## HfZrO4 (Pc, monoclinic), Au substituting for Hf, polar orthorhombic phase, Hf and Zr in alternate (001) planes, charge -2, spin 1/2, about C1 symmetry, nucleus: Zr with 7 O at 2.05 to 2.23 Å, 3.44 Å from the atom with the most spin
HSE06 hybrid DFT results
remark: hardly checked against measurements for such a metal; the isotropic part lacks core polarization
⁹¹Zr anisotropic hyperfine coupling constant b (A∥ = a + 2b): -0.26 MHz

## monoclinic ZrO2, N substituting for O neighboring C substituting for O, charge 0, spin 1/2, on the O site with 4 Zr at a mean 2.21 Å and the O site with 3 Zr at a mean 2.09 Å, about C1 symmetry, nucleus: Zr with 6 O at 2.08 to 2.21 Å and 1 C at 2.46 Å, 3.04 Å from the atom with the most spin
DD-PBE0 on HSE06 geometries results
remark: this charge is never the stable one; the isotropic part lacks core polarization
⁹¹Zr anisotropic hyperfine coupling constant b (A∥ = a + 2b): -10.2 MHz

## sapphire (Al2O3), Zr substituting for Al neighboring Cl substituting for O, charge +1, spin 1/2, about C1 symmetry, nucleus: Zr with 5 O at 2.01 to 2.27 Å and 1 Cl at 2.39 Å, part of the defect and with the most spin
HSE06 hybrid DFT results
remark: hardly checked against measurements for such a metal; the orbital term is left out, and may be large; the isotropic part lacks core polarization
⁹¹Zr anisotropic hyperfine coupling constant b (A∥ = a + 2b): 24.4 MHz